First-principles data

Task: estimate the DFT-PBE result for CoNiO2 (R-3m) (biaxially strained by -3.6% in the (0001) plane, cell otherwise fixed).
Answer: near-Fermi-level density of states (DOS, window half-width ≈ 0.2 eV) 0.549 states/eV per atom, Fermi-surface average of vF 1.541 10⁵ m/s, spin polarization around the Fermi energy -99.88 %, maximum local spin moment 2.319 μB, total energy per atom referenced to zero strain 31.91 meV per atom and average of the two in-plane principal stresses (tension taken as positive) -16.37 GPa

Task: estimate the rSCAN result for NbMoN2 (Pmm2).
Answer: near-Fermi-level density of states (DOS, window half-width ≈ 0.2 eV) 0.382 states/eV per atom